DFT results

| Compound | Symmetry | System | Theory | Remark | Result |
|---|---|---|---|---|---|
| TaRh | P4/mmm | - | DFT-r2SCAN | - | heat of formation -0.50 eV/atom |
| Au3 Nb1 S1 Se2 Te1 | Cm | - | WC | - | electron effective mass m* 0.23 mₑ |
| GaBAs2 | R3m | at 2.5 GPa | DFT-HSE06 | without LO-TO splitting | highest Γ-point phonon frequency 676 cm⁻¹ |
| GeSbS3 | R-3 | on the lattice of GeSbSe3 | SevenNet-l3i5+D3(BJ) (machine-learned potential) | without LO-TO splitting | highest Γ-point phonon frequency 331 cm⁻¹ |
| Au2 Mg1 Sn1 Zn1 | P3m1 | at the lattice parameters of MgAu₂ZnAl | PET-MAD-S 1.6 (machine-learned potential) | - | lowest ω_opt(Γ) (< 0 if imaginary) 51.42 cm⁻¹ |
| C1 Mg1 Sb1 Sc2 | P4/mmm | - | BEEF-vdW | - | heat of formation -0.61 eV/atom |
| Cs2 O6 Os1 Sr1 | Fm3̄m | - | DFT-PBEsol | - | bulk elastic modulus 77 GPa |
| HgB2Si8N8 | P-3m1 | - | HISS | - | theoretical Eg 0.00 eV |